Simulation summary

A defect pair of a Mn substitutional on Ga and an O substitutional on N in GaN (gallium mononitride) (charge +1, spin 2, about Cs symmetry, nucleus: Mn with 3 N at 1.93 to 1.94 Å and 1 O at 2.15 Å, part of the defect and with the most spin) was studied in r²SCAN on HSE06 geometries (remark: not checked against measurements), where its ⁵⁵Mn quadrupole coupling constant C_Q equals 63.4 MHz.